Formula & Symmetry & Theory & Result & observed \\
\hline
monoclinic Cr3Te4 & - & r²SCAN+rVV10 & magnetization M 1.43 μB/atom & saturation moment per atom = 0.857 μB (approximate, printed per Cr atom) \\
Pd2AuZn5 & I4/mmm & r2SCAN & Im ε_inter at ħω = 3 eV 8.9; Im ε_inter at ħω = 5 eV 5.1 & - \\